First-principles data

| compound | symmetry | case | theory | remark | directional harmonic mean hole mass ⟨1/m$_{h}$*⟩⁻¹ [mₑ] |
|---|---|---|---|---|---|
| RbKHfCl$_{6}$ | I$\bar{4}$ | - | LAK | doubtful | 2.044 |
| Pb$_{2}$OF$_{2}$ | P4$_{2}$/nmc | in the Sn$_{2}$OF$_{2}$ lattice | DFT-LDA | - | 1.668 |